Simulation summary

rev-vdW-DF2 predicts that the decomposition of surface-bound H2O to surface-bound OH and H on Ru(0001) with 11.8 coadsorbed O atoms per nm² (simulation cell of 1.02 nm² in the surface plane) has an O–H distance in the transition state, breaking bond of 1.57 Å, a modulus of the imaginary harmonic frequency of the transition structure on a rigid slab of 859 1/cm, a total net Bader charge of the adsorbed species in the TS geometry of -0.30 e and a ZPE correction to the forward barrier of -0.22 eV. rev-vdW-DF2 gives the surface reaction MoO(OH)_ads → MoO2_ads + H_ads on single-crystal Mo(111) an O–H distance in the transition state, breaking bond of 1.26 Å, a modulus of the imaginary harmonic frequency of the transition structure on a rigid slab of 1431 1/cm, a total net Bader charge of the adsorbed species in the TS geometry of -1.17 e and a ZPE correction to the forward barrier of -0.17 eV. rev-vdW-DF2 gives the surface reaction HCOOH_ads → HCOO_ads + H_ads on single-crystal Ir(211) an O–H distance in the transition state, breaking bond of 1.57 Å, a modulus of the imaginary harmonic frequency of the transition structure on a rigid slab of 88 1/cm, a total net Bader charge of the adsorbed species in the TS geometry of -0.32 e and a ZPE correction to the forward barrier of -0.15 eV. rev-vdW-DF2 predicts that surface dissociation of OH* to H* + O* on Rh(111) precovered by oxygen (11.9 atoms nm⁻²) (simulation cell of 1.01 nm² in the surface plane) has an O–H distance in the transition state, breaking bond of 1.44 Å, a modulus of the imaginary harmonic frequency of the transition structure on a rigid slab of 1172 1/cm, a total net Bader charge of the adsorbed species in the TS geometry of -0.50 e and a ZPE correction to the forward barrier of -0.18 eV.